{"formula": "amorphous-phase Rh₂₀Al₈₀", "case": "from a melt-quench simulation", "xc": "LDA on PBEsol geometries", "remark": "a learned potential made the glass", "density of states at the Fermi level [states/(eV atom)]": 0.30}
{"formula": "gaseous PtH", "case": "name: platinum monohydride", "xc": "ωB97M-V//ωB97X-D3(BJ)", "spin degeneracy of the electronic ground state": 2}